First-principles data

## Hg1 Mg6 Sn1 [P4/mmm], tin-site arsenic, 1 out of 4
DFT (PBE) results
unit-cell parameter a: 4.394 Å
c-axis lattice parameter: 9.047 Å
⟨dNN⟩ (dopant site, 12-fold coordination): 3.131 Å
change in cell volume per atom: -1.462 %

## WMoS4, sheet
DFT (PBEsol) results
unit-cell parameter a: 3.144 Å
unit-cell parameter b: 5.446 Å
thickness excluding van der Waals radii: 3.124 Å

## Pt1 Sb2 [P3̄m1]
DFT (PBEsol) results
unit-cell parameter a: 3.935 Å
c-axis lattice parameter: 5.209 Å
mass per unit volume: 10.43 g/cm³
mean nearest-neighbour (NN) spacing: 2.677 Å
shortest interatomic contact: 2.677 Å
experiment: Pt1 Sb2 (geversite, Pa-3): density = 10.91 g/cm³ (from X-ray cell)

## Cd1 Mg4 O6 Zn1 [P3̄m1]
DFT (PBEsol) results
unit-cell parameter a: 3.039 Å
c-axis lattice parameter: 15.02 Å

## GeSb2Se4 [R3m]
rev-vdW-DF2 results
unit-cell parameter a: 4.021 Å
c-axis lattice parameter: 38.97 Å
mass per unit volume: 5.768 g/cm³
mean nearest-neighbour (NN) spacing: 2.793 Å
average spacing between adjacent layers: 12.99 Å

## Ni3 Pt1 [R3̄m], nickel-site palladium (site 1 of 3), x_Pd = 16.7%
DFT (PBEsol) results
unit-cell parameter a: 2.635 Å
c-axis lattice parameter: 49.45 Å
⟨dNN⟩ (dopant site, 12-fold coordination): 2.616 Å
change in cell volume per atom: 4.171 %

## Cl1 In1 [Cmcm], indium-site cadmium, x_Cd = 25%
rVV10 results
unit-cell parameter a: 4.418 Å
unit-cell parameter b: 12.14 Å
c-axis lattice parameter: 4.139 Å
⟨dNN⟩ (dopant site, 5-fold coordination): 2.997 Å
change in cell volume per atom: -6.369 %

## t-ZrO₂, oxygen-site nitrogen, 1 out of 16
DFT-LDA results
unit-cell parameter a: 3.582 Å
c-axis lattice parameter: 5.074 Å
⟨dNN⟩ (dopant site, 10-fold coordination): 2.430 Å
change in cell volume per atom: 0.635 %

## ordered Ga₁.₅Al₀.₅O₃ [Cm], gallium-site tin (site 1 of 3), x_Sn = 11.1%
DFT (PBE) results
unit-cell parameter a: 12.47 Å
unit-cell parameter b: 3.080 Å
c-axis lattice parameter: 5.918 Å
⟨dNN⟩ (dopant site, 6-fold coordination): 2.136 Å
change in cell volume per atom: 4.035 %

## ordered Zr₀.₅Ti₀.₅O₂ [Pc]
DFT (r2SCAN) results
unit-cell parameter a: 4.976 Å
unit-cell parameter b: 4.959 Å
c-axis lattice parameter: 5.371 Å

## ordered CdS₀.₂Te₀.₈ [R3m]
DFT (PBEsol) results
unit-cell parameter a: 4.505 Å
c-axis lattice parameter: 55.20 Å
mass per unit volume: 5.672 g/cm³
mean nearest-neighbour (NN) spacing: 2.726 Å
shortest interatomic contact: 2.527 Å

## ordered Mg₀.₅Zn₀.₅O [C2/m]
DFT (PBE) results
unit-cell parameter a: 13.22 Å
unit-cell parameter b: 3.043 Å
c-axis lattice parameter: 6.065 Å
mass per unit volume: 5.106 g/cm³
mean nearest-neighbour (NN) spacing: 2.129 Å
β angle of the conventional unit cell: 103.3 degrees

## ordered Mg₀.₅Zn₀.₅Te [P4̄m2]
DFT (r2SCAN) results
unit-cell parameter a: 4.428 Å
c-axis lattice parameter: 6.340 Å

## Ga2 Lu1 O6 Y1 [Imm2]
DFT (r2SCAN) results
unit-cell parameter a: 5.326 Å
unit-cell parameter b: 7.709 Å
c-axis lattice parameter: 5.319 Å

## Ga3Al3P5As [P3m1], Si substituting for P (site 1 of 5), 20% Si
DFT (PBEsol) results
unit-cell parameter a: 3.855 Å
c-axis lattice parameter: 19.55 Å
⟨dNN⟩ (dopant site, 4-fold coordination): 2.466 Å
change in cell volume per atom: 1.387 %

## C4 Si3 V1 [P3m1], carbon-site phosphorus (site 3 of 4), 1 out of 16
DFT (PBEsol) results
unit-cell parameter a: 3.127 Å
c-axis lattice parameter: 10.42 Å
⟨dNN⟩ (dopant site, 4-fold coordination): 2.159 Å
change in cell volume per atom: 3.595 %

## ordered NbAs₀.₅P₀.₅ [P1], niobium-site hafnium (site 2 of 4), 1 out of 12
DFT (r2SCAN) results
unit-cell parameter a: 3.404 Å
unit-cell parameter b: 6.315 Å
c-axis lattice parameter: 6.807 Å
⟨dNN⟩ (dopant site, 6-fold coordination): 2.625 Å
change in cell volume per atom: 1.007 %

## Fe1 P1 Se3 [R3̄]
PBE+D3(BJ) results
remark: doubtful
unit-cell parameter a: 6.160 Å
c-axis lattice parameter: 17.05 Å
mass per unit volume: 5.757 g/cm³
mean nearest-neighbour (NN) spacing: 2.310 Å
average spacing between adjacent layers: 5.683 Å

## MoReS2Te2 [Imm2], Sb substituting for Re, 1 in 4
DFT (r2SCAN) results
unit-cell parameter a: 7.508 Å
unit-cell parameter b: 7.330 Å
c-axis lattice parameter: 10.34 Å
⟨dNN⟩ (dopant site, 3-fold coordination): 2.707 Å
change in cell volume per atom: 6.618 %

## Al1 Ga1 In2 N4 [Cm]
DFT (PBE) results
unit-cell parameter a: 12.37 Å
unit-cell parameter b: 3.360 Å
c-axis lattice parameter: 5.871 Å
mass per unit volume: 5.884 g/cm³
mean nearest-neighbour (NN) spacing: 1.993 Å
β angle of the conventional unit cell: 117.8 degrees

## In1 Sb1, (10-10) film, around 12 Å in thickness
DFT (PBEsol) results
unit-cell parameter a: 4.600 Å
unit-cell parameter b: 7.568 Å
mean nearest-neighbour (NN) spacing: 2.792 Å
thickness excluding van der Waals radii: 9.877 Å

## Ga2SbAs [Pmm2]
DFT (PBE) results
unit-cell parameter a: 4.240 Å
unit-cell parameter b: 12.77 Å
c-axis lattice parameter: 5.963 Å

## Hf2Si3C5 [Cm], Ta substituting for Hf (site 1 of 2), 1 in 6
DFT (r2SCAN) results
unit-cell parameter a: 5.633 Å
unit-cell parameter b: 3.253 Å
⟨dNN⟩ (dopant site, 4-fold coordination): 2.053 Å
change in cell volume per atom: -0.862 %

## MgTaN2, (110) film, about 9 Å thick ({100} on the underlying cubic axes)
DFT (PBEsol) results
unit-cell parameter a: 4.254 Å
unit-cell parameter b: 4.352 Å
mean nearest-neighbour (NN) spacing: 2.110 Å
thickness excluding van der Waals radii: 6.662 Å

## Ga2Al3As4Sb [Cm]
DFT (PBEsol) results
unit-cell parameter a: 7.078 Å
unit-cell parameter b: 4.087 Å
c-axis lattice parameter: 16.86 Å

## Al2 As3 In1 [I4̄m2]
DFT (PBEsol) results
unit-cell parameter a: 4.113 Å
c-axis lattice parameter: 17.42 Å
mass per unit volume: 4.436 g/cm³
mean nearest-neighbour (NN) spacing: 2.493 Å
shortest interatomic contact: 2.467 Å

## Mo4S3Se2Te3 [Cm], Sb substituting for Te (site 3 of 3), 1 in 6
PBE+D3(BJ) results
unit-cell parameter a: 26.42 Å
unit-cell parameter b: 3.274 Å
c-axis lattice parameter: 5.693 Å
⟨dNN⟩ (dopant site, 3-fold coordination): 2.776 Å
change in cell volume per atom: -1.046 %

## Al1 In1 O3 [R32], aluminum-site cadmium, x_Cd = 25%
DFT (PBE) results
unit-cell parameter a: 5.312 Å
c-axis lattice parameter: 14.14 Å
⟨dNN⟩ (dopant site, 6-fold coordination): 2.298 Å
change in cell volume per atom: 5.891 %

## Pb3 S3 Se2 Sn2 [Cm]
DFT (PBEsol) results
unit-cell parameter a: 7.248 Å
unit-cell parameter b: 4.185 Å
c-axis lattice parameter: 17.26 Å

## ordered Si₀.₅Ge₀.₅ [Imm2], germanium-site arsenic (site 1 of 5), x_As = 20%
DFT (PBE) results
unit-cell parameter a: 3.963 Å
unit-cell parameter b: 3.990 Å
c-axis lattice parameter: 28.09 Å
⟨dNN⟩ (dopant site, 4-fold coordination): 2.516 Å
change in cell volume per atom: 1.150 %

## cubic ZrN, nitrogen-site boron, x_B = 12.5%
DFT (PBEsol) results
unit-cell parameter a: 4.591 Å
⟨dNN⟩ (dopant site, 6-fold coordination): 2.306 Å
change in cell volume per atom: 2.441 %

## layered hexagonal AlN [P6₃/mmc], aluminum-site silicon, 1 out of 16
DFT (PBEsol) results
unit-cell parameter a: 3.305 Å
c-axis lattice parameter: 4.127 Å
⟨dNN⟩ (dopant site, 5-fold coordination): 1.879 Å
change in cell volume per atom: -0.090 %